## zinc-blende GaAs [F-43m], Ti on Ga's site, with the pure elements as reservoirs
r2SCAN with HSE06 band edges results
remark: not checked against measurements
formation energy with the Fermi level at midgap: 0.49 eV
stable charge state q at midgap EF: 0.00 e

## zinc-blende GaSb [F-43m], F on Sb's site, with the pure elements as reservoirs
HSE06 results
remark: an unsure finite-size correction; not checked against measurements
formation energy with the Fermi level at midgap: -0.80 eV
stable charge state q at midgap EF: 0.00 e
energy of formation for net charge +2 with the electron chemical potential at the VBM: -0.93 eV
energy of formation for net charge 0 with the electron chemical potential at the VBM: -0.80 eV
energy of formation for net charge -2 with the electron chemical potential at the VBM: 0.10 eV

## ordered In₀.₁₂₅Al₀.₈₇₅N [Cm], Ga dopant on an In site (Ga(In)), an ordered alloy, with the pure elements as reservoirs
rev-vdW-DF2 with HSE06 band edges results
remark: not checked against measurements
formation energy with the Fermi level at midgap: -1.95 eV
stable charge state q at midgap EF: 0.00 e

## ferroelectric orthorhombic zirconium oxide, Zn interstitial defect (Znᵢ), with the pure elements as reservoirs
rev-vdW-DF2 with HSE06 band edges results
remark: a lower state may be missing; not checked against measurements
formation energy with the Fermi level at midgap: 2.80 eV
stable charge state q at midgap EF: 2 e

## cubic indium sesquioxide, Si dopant on an O site (Si(O)), with the pure elements as reservoirs
r2SCAN with HSE06 band edges results
remark: an unsure finite-size correction; not checked against measurements
formation energy with the Fermi level at midgap: -1.36 eV
stable charge state q at midgap EF: 6 e

## beta-Ga2O3 [C2/m], interstitial As, with the pure elements as reservoirs
rev-vdW-DF2 with HSE06 band edges results
remark: a lower state may be missing; an unsure finite-size correction; not checked against measurements
formation energy with the Fermi level at midgap: 2.92 eV
stable charge state q at midgap EF: 3 e

## zincblende indium monophosphide, Pt dopant on an In site (Pt(In)), with the pure elements as reservoirs
r2SCAN+rVV10 with HSE06 band edges results
remark: not checked against measurements
formation energy with the Fermi level at midgap: 1.86 eV
stable charge state q at midgap EF: 0.00 e

## hexagonal boron nitride, Ir dopant on a B site (Ir(B)), with the pure elements as reservoirs
r2SCAN+rVV10 with HSE06 band edges results
remark: not converged with the cell's size; not checked against measurements
formation energy with the Fermi level at midgap: 8.46 eV
stable charge state q at midgap EF: 0.00 e

## zincblende aluminium arsenide [F-43m], F dopant on an As site (F(As)), with the pure elements as reservoirs
r2SCAN with HSE06 band edges results
remark: not checked against measurements
formation energy with the Fermi level at midgap: -1.05 eV
stable charge state q at midgap EF: 0.00 e

## α-tin(II) oxide [P4/nmm], Be dopant on a Sn site (Be(Sn)), with the pure elements as reservoirs
HSE06 results
remark: an unsure finite-size correction; not checked against measurements
formation energy with the Fermi level at midgap: -1.51 eV
stable charge state q at midgap EF: 0.00 e
energy of formation for net charge 0 with the electron chemical potential at the VBM: -1.51 eV

## cubic perovskite strontium titanium oxide, N dopant on an O site (N(O)), with the pure elements as reservoirs
rev-vdW-DF2 with HSE06 band edges results
remark: not checked against measurements
formation energy with the Fermi level at midgap: 4.87 eV
stable charge state q at midgap EF: -1 e

## C [Fd-3m], Fe on C's site, with the pure elements as reservoirs
rev-vdW-DF2 with HSE06 band edges results
remark: not converged with the cell's size; not checked against measurements
formation energy with the Fermi level at midgap: 6.18 eV
stable charge state q at midgap EF: 0.00 e

## CuAu-ordered Ga₀.₅Al₀.₅As [P-4m2], Au dopant on a Ga site (Au(Ga)), an ordered alloy, with the pure elements as reservoirs
HSE06 results
remark: not checked against measurements
formation energy with the Fermi level at midgap: 2.32 eV
stable charge state q at midgap EF: -1 e
energy of formation for net charge +1 with the electron chemical potential at the VBM: 2.45 eV
energy of formation for net charge 0 with the electron chemical potential at the VBM: 2.71 eV
energy of formation for net charge -1 with the electron chemical potential at the VBM: 3.24 eV
energy of formation for net charge -2 with the electron chemical potential at the VBM: 4.21 eV

## ordered Hf₀.₅Zr₀.₅O₂ [Cmmm], Bi dopant on a Hf site (Bi(Hf)), with the pure elements as reservoirs
r2SCAN with HSE06 band edges results
remark: not checked against measurements
formation energy with the Fermi level at midgap: 8.06 eV
stable charge state q at midgap EF: -1 e

## ordered inverse spinel dizinc stannate [P4₁22], Sr dopant on a Sn site (Sr(Sn)), with the pure elements as reservoirs
rev-vdW-DF2 with HSE06 band edges results
remark: not checked against measurements
formation energy with the Fermi level at midgap: 2.29 eV
stable charge state q at midgap EF: -2 e

## trigonal yttrium oxide fluoride, Mo interstitial defect (Moᵢ), with the pure elements as reservoirs
rev-vdW-DF2 with HSE06 band edges results
remark: a lower state may be missing; not checked against measurements
formation energy with the Fermi level at midgap: 4.35 eV
stable charge state q at midgap EF: 2 e